{"formula": "tetragonal RuCo4Si5", "sg": "P4/mmm, no. 123", "xc": "HSE06", "remark": "doubtful: it includes the strain energy of another functional's geometry", "E_form [eV per atom]": -0.3}
{"formula": "rhombohedral Sn2Te3", "sg": "R-3m, no. 166", "xc": "MS1", "remark": "doubtful: it includes the strain energy of another functional's geometry", "E_form [eV per atom]": -0.2}
{"formula": "triclinic AlBiV2O8", "sg": "P-1, no. 2", "xc": "r²SCAN", "E_form [eV per atom]": -2.4}
{"formula": "tetragonal Ag2Zn2Sn", "sg": "P4/mbm, no. 127", "xc": "HSE06", "remark": "doubtful: it includes the strain energy of another functional's geometry", "E_form [eV per atom]": 0.1}
{"formula": "monoclinic La2AgAs2O", "sg": "C2/m, no. 12", "xc": "PBEsol+D3(BJ)", "remark": "doubtful: it includes the strain energy of another functional's geometry", "E_form [eV per atom]": -1.7}
{"formula": "orthorhombic MgGe2O5", "sg": "Pbam, no. 55", "xc": "SevenNet-0 (machine-learned potential)", "E_form [eV per atom]": -1.9}
{"formula": "trigonal Rb2NaIrBr6", "sg": "P-3m1, no. 164", "xc": "MS0", "remark": "doubtful: it includes the strain energy of another functional's geometry", "E_form [eV per atom]": -1.3}
{"formula": "orthorhombic PtPdGe2", "sg": "Pmn2_1, no. 31", "xc": "HSE06", "E_form [eV per atom]": -0.6}
{"formula": "MgP4", "sg": "P21/c", "xc": "SCAN+rVV10", "remark": "doubtful: it includes the strain energy of another functional's geometry", "E_form [eV per atom]": -0.4}
{"formula": "monoclinic In2B5N7", "sg": "Cm, no. 8", "xc": "HSE06", "E_form [eV per atom]": -0.4}
{"formula": "tetragonal CaAg4P2", "sg": "P4_2/mnm, no. 136", "xc": "GGA-PBEsol", "E_form [eV per atom]": -0.3}
{"formula": "L12 CrPt3", "sg": "Pm-3m", "xc": "r²SCAN", "remark": "doubtful: it includes the strain energy of another functional's geometry", "E_form [eV per atom]": -0.3}
{"formula": "hexagonal AlGaO3", "sg": "P6_1, no. 169", "xc": "MACE-MPA-0 (machine-learned potential)", "E_form [eV per atom]": -2.5}
{"formula": "monoclinic NbW2S3TeSe2", "sg": "Cm, no. 8", "xc": "HSE06+D3(BJ)", "remark": "doubtful: it includes the strain energy of another functional's geometry", "E_form [eV per atom]": -0.8}
{"formula": "monoclinic Hf2Se3", "sg": "P2_1/m, no. 11", "xc": "HSE06", "remark": "doubtful: it includes the strain energy of another functional's geometry", "E_form [eV per atom]": -1.4}
{"formula": "Hf4Ta4GaSi3", "sg": "P2", "xc": "PET-OMat-S (machine-learned potential)", "E_form [eV per atom]": -0.5}
{"formula": "hexagonal Hf6GaBi2", "sg": "P-62m, no. 189", "xc": "HSE06", "E_form [eV per atom]": -0.4}
{"formula": "orthorhombic La2GeS5", "sg": "Pbam, no. 55", "xc": "r²SCAN", "E_form [eV per atom]": -1.7}
{"formula": "LaYMg4Cd2", "sg": "P4/mmm", "xc": "r2SCAN+D3(BJ)", "E_form [eV per atom]": -0.2}
{"formula": "orthorhombic Mn6Co5Ge", "sg": "Cmmm, no. 65", "xc": "r²SCAN", "remark": "doubtful: it includes the strain energy of another functional's geometry", "E_form [eV per atom]": -0.2}
{"formula": "orthorhombic MgZn2Sn5O8", "sg": "Pmm2, no. 25", "xc": "HSE06", "remark": "doubtful: it includes the strain energy of another functional's geometry", "E_form [eV per atom]": -1.3}
{"formula": "tetragonal LaTa2Ir2", "sg": "I4/mmm, no. 139", "xc": "r²SCAN", "E_form [eV per atom]": -0.7}
{"formula": "trigonal Au7In6Sb2", "sg": "P-3m1, no. 164", "xc": "SOGGA", "remark": "doubtful: it includes the strain energy of another functional's geometry", "E_form [eV per atom]": -0.1}
{"formula": "orthorhombic W3B", "sg": "Cmcm, no. 63", "xc": "r²SCAN", "E_form [eV per atom]": -0.1}